{"formula": "single Na atom on freestanding pristine monolayer 1T-HfSe2", "xc": "HSE06+rVV10 on r2SCAN+rVV10 geometries", "remark": "the same calculation in r2SCAN+rVV10 missed its lab check; may not be converged", "transition-state energy relative to the isolated atom, for passage through the sheet [eV]": 2.46}
{"formula": "baddeleyite-type HfO2", "case": "N_O center, on the O site with 3 Hf neighbours at a mean 2.08 Å, net spin 1 μB at charge +4 and 0 μB at charge +3, in a metastable form at charge +4", "xc": "DD-r2SCAN", "remark": "it has rearranged away from the named sites; one charge is never the lowest (negative U)", "generalized coordinate change ΔQ, charge states +4/+3 [amu^½ Å]": 2.84, "largest atom displacement on changing charge state, +4/+3 [Å]": 0.16}